r2SCAN+rVV10 gives P21/c LaTaO4(001) on F-43m CdSe(110) a work of separation per unit area of 0.574 J m-2, a minimum distance across the interface d_min of 2.19 angstrom and an interface dipole of -1.31 eV.
r2SCAN+rVV10 with HSE06 band edges gives I41/a SrZnF4(001) on F-43m ZnS(100) a VBO (SrZnF4 − ZnS) of -4.73 eV and a CBO (SrZnF4 − ZnS) of -0.476 eV.
r2SCAN+rVV10 gives I4_1md NbAs(101) deposited on R-3 CaSnF6(01-12) a minimum distance across the interface d_min of 2.19 angstrom and an interface dipole of -0.114 eV.
r2SCAN+rVV10 with HSE06 band edges gives the Ni(111)/1L-PbI2 contact (remark: this method failed a lab check: a barrier's change between two contacts, against spectra) a barrier height Φ_Bp of 2.77 eV.
r2SCAN+rVV10 predicts that the Al(110)/1L-BiOBr contact has an unrelaxed work of separation W_sep of 0.307 J m-2, an interfacial separation d_int of 3.04 angstrom, a work function Φ of the contact of 4.00 eV and a change in E_vac after adding the 2D layer of 0.307 eV.
r²SCAN gives Ba3Ta4O12 (space group Im-3m) a cell volume per atom of 13.9 A^3/atom.
r2SCAN+rVV10 with HSE06 band edges predicts that P2_1/c Ca3WO6(10-1) covered by Cmcm NiB(110) (remark: this method failed a lab check: a barrier's change between two metals on one substrate) has a barrier height Φ_Bn of 1.32 eV and a barrier height Φ_Bp of 3.30 eV.
r2SCAN+rVV10 with HSE06 band edges predicts that a Pmmn CrSBr(001)/C2/m Al2O3(100) stack has a VBO (CrSBr − Al2O3) of 0.876 eV and a CBO (CrSBr − Al2O3) of -4.03 eV.
r2SCAN+rVV10 with HSE06 band edges gives a Pnma SrCaSi(001)/R-3c Al2O3(11-23) stack, fit 4 a VBO (SrCaSi − Al2O3) of 4.75 eV and a CBO (SrCaSi − Al2O3) of -2.61 eV.
r2SCAN+rVV10 with HSE06 band edges gives 1L-HfSSe/1L-PtSSe a CBO (HfSSe − PtSSe) of -0.859 eV.
HSE06 with spin–orbit coupling predicts that Zn0.3125Cd0.6875Se/Hg0.6875Mg0.3125Se on InP(001) has a CBO (Hg0.6875Mg0.3125Se − Zn0.3125Cd0.6875Se) of -0.663 eV, a VBO (Zn0.3125Cd0.6875Se − Hg0.6875Mg0.3125Se) of -0.233 eV, a calculated band gap of Zn0.3125Cd0.6875Se of 1.56 eV and a calculated band gap of Hg0.6875Mg0.3125Se of 0.660 eV.
r2SCAN+rVV10 with HSE06 band edges gives monolayer ZrNCl on Tl(0001) (remark: this method failed a lab check: a barrier's change between two contacts, against spectra) a barrier height Φ_Bn of 0.118 eV and a barrier height Φ_Bp of 2.76 eV.
the Wannier-Mott model (on r2SCAN's masses and permittivity) gives orthorhombic Ba2CaP2 (space group Cmcm) (remark: by the Wannier-Mott model) a calculated exciton binding energy E_b accounted for in the optical band gap of 0.06 eV.
r2SCAN+rVV10 gives P-6m2 GaSe(0001) deposited on P6_3mc BeO(11-20) a work of separation per unit area of 0.299 J m-2, a minimum distance across the interface d_min of 3.10 angstrom and an interface dipole of -0.0528 eV.
r2SCAN+rVV10 predicts that P63mc AlN(11-20) on Cm AlGa3N4(010) [wurtzite (11-20)] has a work of separation per unit area of 4.84 J m-2, a minimum distance across the interface d_min of 1.88 angstrom and an interface dipole of -0.324 eV.
r2SCAN+rVV10 gives Pm-3m Ti3InN(111) on Pnna BiTaO4(010) a minimum distance across the interface d_min of 1.83 angstrom and an interface dipole of 1.74 eV.